Computed values

compound	space group	case	functional	total spin magnetic moment of the cell [μ_B]	largest local spin magnetic moment μ_spin [μ_B]
Ba2CuSi2O7	P-421m	Sb substituting for Si, 1 in 8	r2SCAN+D3(BJ)	3	0.635